Simulation summary

At the TM level, Ti4PdHg (P4/mmm) shows a density of states within about 0.2 eV of the Fermi level of 0.745 states/eV per atom.
At the PBEsol+SOC level, AgAu4Sn (F-43m) shows a density of states within about 0.2 eV of the Fermi level of 0.584 states/eV per atom.
According to r²SCAN, MnGaSi (I4/mmm) (under biaxial strain of -1% in the (001) plane) has a density of states within about 0.2 eV of the Fermi level of 0.507 states/eV per atom, an energy relative to the unstrained cell of 2.768 meV/atom and a mean in-plane stress, positive in tension of -3.283 GPa.
At the GGA-PBEsol level, ZrVCSi (P-3m1) shows a density of states within about 0.2 eV of the Fermi level of 0.405 states/eV per atom, a shear modulus (Hill average) of 117.0 GPa, a Young's modulus (Hill average) of 289.2 GPa, an elastic constant C11 of 304.8 GPa, an elastic constant C12 of 99.94 GPa and an elastic constant C13 of 130.3 GPa.
At the rev-vdW-DF2 level, Lu (P63/mmc) (+2% biaxial strain in the (11-20) plane) shows a density of states within about 0.2 eV of the Fermi level of 1.744 states/eV per atom, a mean Fermi velocity of 2.855 10⁵ m/s, an energy relative to the unstrained cell of 3.768 meV/atom and a mean in-plane stress, positive in tension of 2.022 GPa.
At the MS-B86bl level, Cr2Pd (P4/nmm) (at 2 GPa) shows a density of states within about 0.2 eV of the Fermi level of 0.847 states/eV per atom.
At the HSE03 level, HfPdCuGe2 (I-4m2) shows a density of states within about 0.2 eV of the Fermi level of 0.209 states/eV per atom.
At the TM level, aluminum antimonide (P6_3/mmc) (remark: doubtful) shows a density of states within about 0.2 eV of the Fermi level of 0.326 states/eV per atom.
According to r²SCAN, TaRuIrAl (Pmmm) has a density of states within about 0.2 eV of the Fermi level of 0.441 states/eV per atom, a mean Fermi velocity of 5.122 10⁵ m/s, a shear modulus (Hill average) of 109.1 GPa, a Young's modulus (Hill average) of 287.1 GPa, a Poisson's ratio (Hill average) of 0.315 and a longitudinal speed of sound in a polycrystal of 5.366 km/s.
According to GGA-PBEsol, BaRh3B2 (P6/mmm) (-2% biaxial strain in the (0001) plane) has a density of states within about 0.2 eV of the Fermi level of 0.409 states/eV per atom, an energy relative to the unstrained cell of 14.09 meV/atom and a mean in-plane stress, positive in tension of -8.020 GPa.
According to WC, Pd6Ge2S (P-62m) has a density of states within about 0.2 eV of the Fermi level of 0.374 states/eV per atom.
At the v2-sregTM level, MgRhZn (Amm2) (+1% biaxial strain in the (100) plane) shows a density of states within about 0.2 eV of the Fermi level of 0.259 states/eV per atom.
According to HSEsol, AgCuHgPbTe4 (I-4) has a density of states within about 0.2 eV of the Fermi level of 0.078 states/eV per atom.
According to r²SCAN+SOC, CaGe (Cmcm) (under biaxial strain of +3% in the (001) plane) has a density of states within about 0.2 eV of the Fermi level of 0.383 states/eV per atom, an energy relative to the unstrained cell of 14.52 meV/atom and a mean in-plane stress, positive in tension of 3.008 GPa.
According to AM05, Fe2Zn2Ge (P-3m1) has a density of states within about 0.2 eV of the Fermi level of 0.594 states/eV per atom, a spin polarisation near the Fermi level of -17.70 % and a largest spin moment on one atom of 2.045 μB.
At the HSE level, NbPtS3Se (P3m1) shows a density of states within about 0.2 eV of the Fermi level of 0.321 states/eV per atom.
According to MGGAC, Hf2TiRh (P4/mmm) has a density of states within about 0.2 eV of the Fermi level of 1.117 states/eV per atom and a mean Fermi velocity of 2.770 10⁵ m/s.
According to DFT-LDA, A15 Nb3Si (Pm-3n) has a density of states within about 0.2 eV of the Fermi level of 1.287 states/eV per atom.
According to GGA-PBEsol, Si4GeSn3 (Pmm2) (+1.6% biaxial strain in the (010) plane) has a density of states within about 0.2 eV of the Fermi level of 0.069 states/eV per atom, an energy relative to the unstrained cell of 5.483 meV/atom and a mean in-plane stress, positive in tension of 2.085 GPa.
At the OFR2 level, KSrNb2O6 (P4/mmm) shows a density of states within about 0.2 eV of the Fermi level of 0.178 states/eV per atom.
According to HSE, WRhCu4 (F-43m) has a density of states within about 0.2 eV of the Fermi level of 0.418 states/eV per atom.
At the HSE12 level, Cu3Si (P63/mmc) shows a density of states within about 0.2 eV of the Fermi level of 0.241 states/eV per atom and an energy relative to the I4/mmm structure of -10.96 meV/atom.
According to MS-PBEl, ScZrP (P4/nmm) has a density of states within about 0.2 eV of the Fermi level of 0.880 states/eV per atom.
According to AM05, Lu4SnN2S (P-6m2) has a density of states within about 0.2 eV of the Fermi level of 0.280 states/eV per atom.
At the rev-vdW-DF2 level, HfNbCSn (P-6m2) (on the lattice of VNbCSn) shows a density of states within about 0.2 eV of the Fermi level of 0.545 states/eV per atom.
According to optPBE-vdW, VZn (P2_1/m) (in the VCu lattice) has a density of states within about 0.2 eV of the Fermi level of 0.863 states/eV per atom.
At the DFT-LDA level, Sc3Ni2Cd (P4/mmm) shows a density of states within about 0.2 eV of the Fermi level of 0.716 states/eV per atom.
According to rMS-RPBEl, RuPt3 (Pmmm) has a density of states within about 0.2 eV of the Fermi level of 1.263 states/eV per atom and a mean Fermi velocity of 3.489 10⁵ m/s.
According to WC, Mn2CoSn (F-43m) (+2.4% strain along the [111] axis, no transverse cell relaxation) has a density of states within about 0.2 eV of the Fermi level of 1.268 states/eV per atom, a mean Fermi velocity of 2.167 10⁵ m/s, a spin polarisation near the Fermi level of -57.98 % and a largest spin moment on one atom of 3.215 μB.
According to HSE, CaAuLi (Imm2) (P = 6 GPa) has a density of states within about 0.2 eV of the Fermi level of 0.377 states/eV per atom.
At the GGA-PBEsol level, Ru2RhAl (P2/m) shows a density of states within about 0.2 eV of the Fermi level of 1.060 states/eV per atom, a mean Fermi velocity of 3.379 10⁵ m/s, a shear modulus (Hill average) of 107.8 GPa, a Young's modulus (Hill average) of 284.7 GPa, a Drude plasma energy (mean over directions) of 6.086 eV and a resistivity times mean free path, ρλ (mean over directions) of 6.477 10⁻¹⁶ Ω m².
According to GGA-PBEsol, InGaAl2N3As (Pm) has a density of states within about 0.2 eV of the Fermi level of 0.126 states/eV per atom.